At the r2SCAN level, ordered Sn0.5Ge0.5 (Pmma) (remark: doubtful) shows a DOS within ~0.2 eV of E_F of 0.071 states/eV per atom.
At the PBE level, ordered In0.2Ga0.8Sb(11-20) (R3m) (slab thickness = 8.8 Å) shows an electron affinity χ of 3.95 eV.
According to WC, SnGeSi10 (Pm) (remark: doubtful: the gap is so narrow that the bands may be inverted) has a directional harmonic mean hole mass ⟨1/m_h*⟩⁻¹ of 0.257 m_e.
According to HSE06@PBE, the (100) surface of Ge2Si3 (C2/m) (5.7 Å film, hydrogen-capped) has a calculated band gap of 2.30 eV.
According to LDA, ordered InAs0.8Sb0.2 (R3m) (remark: doubtful: it includes the strain energy of another functional's geometry) has an E_form of -0.17 eV per atom.
According to PBEsol, Co2IrNiSi4 (Pm) has a cell volume per atom of 12.1 Å^3/atom.
At the r2SCAN level, a neutral Ag-on-Li antisite (next to 4 Al and 4 Li) in Li2AgAl (F-43m) (32-atom cell) shows an average outward displacement of the defect's nearest neighbors of -0.017 Å and a max. displacement of host atoms of 0.040 Å.
According to HSE06@PBE, the (101) surface of KInTe2 (I4/mcm) (8.5 Å film) has an E_vac − E_VBM of 5.23 eV.